Calculated properties

We ran r²SCAN on an In atom (bonded to 5 O at 2.04 to 2.35 Å) in amorphous InGaZnO4 with a low mass density of 5.24 g cm⁻³ (defect-free, melt-quenched sample 7) (remark: such values missed their lab check, which had only other elements; a learned potential made the glass) and found that its quadrupole coupling C_Q of ¹¹⁵In is 236 MHz and its field-gradient asymmetry η is 0.52.